First-principles data

According to MACE-MPA-0 (machine-learned potential), MgCdSc₄O₈ (F4̄3m, cubic) (remark: without LO-TO splitting) has a highest phonon wavenumber at q = 0 (without LO–TO splitting) of 606 cm^-1.